Within MACE-MPA-0 (machine-learned potential), Ni6AlSn2 in P-62m is found to have a formation energy of -0.19 eV/atom.
rhombohedral CoMnV$_{2}$As$_{2}$ in R3m, no. 160 (-3% biaxial strain in the (11-20) plane) was studied in PBE, where its volume equals 13.6 Å³/atom.